| crystal | space group | method | result |
|---|---|---|---|
| Cu3YGe | #99 | PET-MAD-S 1.6 (machine-learned potential) | elastic constant C44 66.66 GPa; Poisson's ratio (Hill average) 0.299; longitudinal speed of sound in a polycrystal 4.852 km/s; transverse speed of sound in a polycrystal 2.596 km/s; elastic Debye temperature 341.1 K |
| B4Sb3As | P-43m | GGA-PBEsol | mean lattice thermal conductivity at 300 K 189.1 W/(m K); mean lattice thermal conductivity at 300 K with a single isotope of each element 262.2 W/(m K) |